DFT results

A Ga atom (neighbours O at 1.85, 1.88, 1.92, 1.94 and 2.23 Å; nearest metal Zn at 2.91 Å; 2.34 Å from the defect) at an O vacancy (charge +2; the missing O was bonded to 2 In and 1 Ga; nearest metals Ga at 2.3 Å, In at 2.5 Å, Zn at 2.6 Å, In at 2.9 Å and Zn at 3.2 Å) in melt-quenched amorphous InGaZnO4 (quench rate 3 K/ps) was studied in HSE06 on r2SCAN geometries (remark: such values missed their lab check; a learned potential made the glass; includes a lasting rearrangement of the glass), where its quadrupole coupling C_Q of ⁷¹Ga equals -29.8 MHz and its field-gradient asymmetry η equals 0.46.
Within DFT (r2SCAN), a Ga atom (bonded to 4 O; 3.10 Å from the defect) at an O vacancy (charge +2; the missing O was bonded to 3 Ga; nearest metals Ga at 1.9 Å, Ga at 2.1 Å, Ga at 2.4 Å, Ga at 3.1 Å and In at 3.3 Å) in In-Ga-O in the amorphous phase (In:Ga at. ratio 1:2) (remark: such values missed their lab check; a learned potential made the glass) is found to have a quadrupole coupling C_Q of ⁷¹Ga of 11.1 MHz and a field-gradient asymmetry η of 0.54.
A Ga atom (bonded to 4 O; 3.97 Å from the defect) at an O vacancy (charge 0; the missing O was bonded to 1 Ga and 2 Zn; nearest metals Zn at 1.3 Å, Ga at 1.6 Å, Zn at 2.2 Å, Zn at 3.4 Å and Ga at 3.4 Å) in Ga-Zn-O in the amorphous phase (Ga:Zn at. ratio 1:2) was studied in HSE06 on r2SCAN geometries (remark: such values missed their lab check; a learned potential made the glass), where its quadrupole coupling C_Q of ⁷¹Ga equals 11.8 MHz.
A Ga atom (bonded to 4 O; 3.92 Å from the defect) at an O vacancy with one H 2.5 Å away (charge +1; as H on metal; the missing O was bonded to 3 Ga; the metals nearest to the vacant site are Ga at 1.8 Å, Ga at 2.2 Å, Ga at 2.3 Å, Zn at 2.8 Å and Ga at 3.1 Å) in a-In–Ga–Zn–O with cation ratio In:Ga:Zn = 1:4:1 was studied in DFT (r2SCAN) (remark: such values missed their lab check; a learned potential made the glass), where its quadrupole coupling C_Q of ⁷¹Ga equals -14.6 MHz and its field-gradient asymmetry η equals 0.78.
A Ga atom (bonded to 4 O; 3.19 Å from the defect) at interstitial H (charge -1; as H on metal; nearest metals Ga at 1.6 Å, Zn at 1.7 Å, Zn at 2.7 Å, Ga at 2.7 Å and Ga at 3.2 Å) in Ga-Zn-O in the amorphous phase (Ga:Zn at. ratio 1:1) was studied in HSE06 on r2SCAN geometries (remark: such values missed their lab check; a learned potential made the glass; usually not the lowest form at this charge; includes a lasting rearrangement of the glass), where its quadrupole coupling C_Q of ⁷¹Ga equals 14.5 MHz.
A Ga atom (bonded to 4 O; 2.32 Å from the defect) at interstitial H (charge +1; as a hydroxyl; nearest metals Ga at 2.3 Å, Ga at 2.4 Å, Ga at 2.7 Å, Ga at 2.9 Å and Ga at 3.0 Å) in Ga-Zn-O in the amorphous phase (Ga:Zn at. ratio 5:1) was studied in DFT (r2SCAN) (remark: such values missed their lab check; a learned potential made the glass), where its quadrupole coupling C_Q of ⁷¹Ga equals 18.6 MHz and its field-gradient asymmetry η equals 0.71.
Within LAK on r2SCAN geometries, a Ga atom (bonded to 5 O; to 4 O without the defect; 3.84 Å from the defect) at an O vacancy (charge +2; the missing O was bonded to 4 In; nearest metals In at 2.1 Å, In at 2.2 Å, In at 2.2 Å, In at 2.2 Å and Ga at 3.4 Å) in In-Ga-O in the amorphous phase (In:Ga at. ratio 1:1) (remark: such values missed their lab check; a learned potential made the glass) is found to have a quadrupole coupling C_Q of ⁷¹Ga of 15.4 MHz.
Within HSE06 on r2SCAN geometries, a Ga atom (with a share of the trapped electrons; neighbours O at 1.89, 1.91 and 1.94 Å; nearest metal Zn at 2.56 Å; 1.51 Å from the defect) at an O vacancy with one H 2.1 Å away (charge -1; as H on metal; the missing O was bonded to 1 Ga and 2 Zn; the metals nearest to the vacant site are Ga at 1.5 Å, Zn at 1.6 Å, Zn at 1.9 Å, Ga at 3.3 Å and Zn at 3.4 Å) in a-In–Ga–Zn–O with cation ratio In:Ga:Zn = 1:1:4 (remark: such values missed their lab check; a learned potential made the glass; it may ionize in a larger cell; metals trap two of the electrons, and in HSE06 such forms are almost never as stable as charge +1) is found to have a quadrupole coupling C_Q of ⁷¹Ga of -18.1 MHz and a field-gradient asymmetry η of 0.51.
Within LAK on r2SCAN geometries, a Ga atom (bonded to 5 O at 1.91 to 2.17 Å) in In-Ga-O in the amorphous phase (In:Ga at. ratio 1:5) (pristine structure from quench run 8) (remark: such values missed their lab check; a learned potential made the glass) is found to have a quadrupole coupling C_Q of ⁷¹Ga of 16.7 MHz.
Within LAK on r2SCAN geometries, a Ga atom (bonded to 4 O; 2.92 Å from the defect) at interstitial H (charge -1; as H on metal; nearest metals Ga at 1.5 Å, Ga at 2.2 Å, Ga at 2.7 Å, Ga at 2.8 Å and Ga at 2.9 Å) in amorphous Ga2O3 (a-Ga2O3) (remark: such values missed their lab check; a learned potential made the glass; usually not the lowest form at this charge) is found to have a quadrupole coupling C_Q of ⁷¹Ga of 38.7 MHz.
A Ga atom (bonded to 5 O; 3.78 Å from the defect) at an O vacancy (charge 0; the missing O was bonded to 1 In and 2 Ga; nearest metals Ga at 1.6 Å, Ga at 1.6 Å, In at 2.3 Å, Ga at 3.5 Å and Ga at 3.8 Å) in a-In–Ga–Zn–O with cation ratio In:Ga:Zn = 2:3:1 was studied in HSE06 on r2SCAN geometries (remark: such values missed their lab check; a learned potential made the glass), where its quadrupole coupling C_Q of ⁷¹Ga equals 18.1 MHz.
A Ga atom (bonded to 5 O; 4.00 Å from the defect) at an O vacancy holding one H (charge -1; as H on metal; the missing O was bonded to 1 In and 2 Ga; nearest metals Ga at 1.8 Å, In at 2.4 Å, Ga at 2.8 Å, In at 3.4 Å and Ga at 3.5 Å) in amorphous In-Ga-Zn oxide (In:Ga:Zn = 3:2:1) was studied in DFT (r2SCAN) (remark: such values missed their lab check; a learned potential made the glass; it may ionize in a larger cell; metals trap two of the electrons, and in HSE06 such forms are almost never as stable as charge +1), where its quadrupole coupling C_Q of ⁷¹Ga equals 13.0 MHz and its field-gradient asymmetry η equals 0.80.
Within DFT (r2SCAN), a Ga atom (bonded to 5 O and 1 H; to 5 O without the defect; 2.11 Å from the defect) at an O vacancy with one H 3.9 Å away (charge -1; as H on metal; the missing O was bonded to 1 In and 2 Ga; the metals nearest to the vacant site are In at 1.4 Å, Ga at 1.7 Å, Zn at 2.2 Å, Ga at 2.8 Å and Zn at 3.6 Å) in a-In–Ga–Zn–O with cation ratio In:Ga:Zn = 1:2:1 (remark: such values missed their lab check; a learned potential made the glass; metals trap two of the electrons, and in HSE06 such forms are almost never as stable as charge +1) is found to have a quadrupole coupling C_Q of ⁷¹Ga of 20.4 MHz and a field-gradient asymmetry η of 0.75.
Within LAK on r2SCAN geometries, a Ga atom (bonded to 5 O at 1.83 to 2.20 Å) in amorphous In-Ga-Zn oxide (In:Ga:Zn = 1:3:6) (defect-free, quenched sample 5) (remark: such values missed their lab check; a learned potential made the glass) is found to have a quadrupole coupling C_Q of ⁷¹Ga of 28.2 MHz.
A Ga atom (bonded to 4 O; 1.57 Å from the defect) at an O vacancy (charge +2; the missing O was bonded to 2 Ga; nearest metals Ga at 1.6 Å, Ga at 2.7 Å, Zn at 2.8 Å, Ga at 3.1 Å and In at 3.5 Å) in amorphous In-Ga-Zn oxide (In:Ga:Zn = 1:3:2) was studied in LAK on r2SCAN geometries (remark: such values missed their lab check; a learned potential made the glass; includes a lasting rearrangement of the glass), where its quadrupole coupling C_Q of ⁷¹Ga equals -16.6 MHz.
Within DFT (r2SCAN), a Ga atom (bonded to 4 O; 2.99 Å from the defect) at an O vacancy holding one H (charge +1; as H on metal; the missing O was bonded to 2 Ga and 1 Zn; nearest metals Zn at 1.7 Å, Ga at 1.8 Å, Ga at 3.1 Å, Ga at 3.3 Å and Ga at 3.3 Å) in amorphous Ga-Zn oxide (Ga:Zn = 2:1) (remark: such values missed their lab check; a learned potential made the glass) is found to have a quadrupole coupling C_Q of ⁷¹Ga of -17.0 MHz and a field-gradient asymmetry η of 0.44.
Within DFT (r2SCAN), a Ga atom (bonded to 6 O; 2.43 Å from the defect) at interstitial H (charge +1; as a hydroxyl; nearest metals Ga at 2.4 Å, In at 2.6 Å, In at 2.7 Å, In at 2.8 Å and In at 3.1 Å) in amorphous In-Ga oxide (In:Ga = 3:1) (remark: such values missed their lab check; a learned potential made the glass) is found to have a quadrupole coupling C_Q of ⁷¹Ga of 13.0 MHz and a field-gradient asymmetry η of 0.09.
A Ga atom (bonded to 4 O; to 5 O without the defect; 2.06 Å from the defect) at an O vacancy (charge +2; the missing O was bonded to 2 In and 1 Ga; nearest metals In at 2.0 Å, Ga at 2.1 Å, In at 2.7 Å, Zn at 3.1 Å and Ga at 3.1 Å) in a-In–Ga–Zn–O with cation ratio In:Ga:Zn = 4:1:1 was studied in HSE06 on r2SCAN geometries (remark: such values missed their lab check; a learned potential made the glass), where its quadrupole coupling C_Q of ⁷¹Ga equals 10.4 MHz.
A Ga atom (bonded to 4 O; 3.59 Å from the defect) at interstitial H (charge -1; as H on metal; nearest metals Ga at 1.6 Å, In at 2.2 Å, Zn at 2.6 Å, Zn at 2.7 Å and Ga at 3.6 Å) in a-In–Ga–Zn–O with cation ratio In:Ga:Zn = 1:1:2 was studied in LAK on r2SCAN geometries (remark: such values missed their lab check; a learned potential made the glass; usually not the lowest form at this charge; includes a lasting rearrangement of the glass), where its quadrupole coupling C_Q of ⁷¹Ga equals -10.6 MHz.
A Ga atom (with a share of the trapped electrons; neighbours O at 1.86, 1.88 and 1.89 Å; nearest metal In at 2.86 Å; 1.56 Å from the defect) at an O vacancy (charge 0; the missing O was bonded to 2 In and 1 Ga; nearest metals Ga at 1.6 Å, In at 1.9 Å, In at 2.6 Å, Ga at 3.1 Å and In at 3.6 Å) in In-Ga-O in the amorphous phase (In:Ga at. ratio 2:1) was studied in HSE06 on r2SCAN geometries (remark: such values missed their lab check; a learned potential made the glass), where its quadrupole coupling C_Q of ⁷¹Ga equals -9.3 MHz and its field-gradient asymmetry η equals 0.20.